Computed values

formula  symmetry  system  functional  HSE06 migration energy for vacancy-mediated Na diffusion along the most favorable pathway [eV]
CsNaO  R-3m, no. 166  ion: Na, by: vacancy, directions: 1  a search for hops corrected in HSE06 (with a learned potential, which alone relaxed some or all structures)  0.14